crystal, space group, method, remark, result
NiSe4, C2/m, r2SCAN+rVV10, the magnetic order is undecided, "site magnetic moment (max.) 0.33 μ_B; magnetization 0.02 T; abs((N_↑ − N_↓)/(N_↑ + N_↓)) at E_F 32 %; lowest energy among non-FM spin configurations, referenced to FM 1 meV per magnetic atom"
Mn3SiSe5, P2_1, r2SCAN+rVV10, -, "site magnetic moment (max.) 4.24 μ_B; magnetization 0.00 T; lowest energy among non-FM spin configurations, referenced to FM -96 meV per magnetic atom"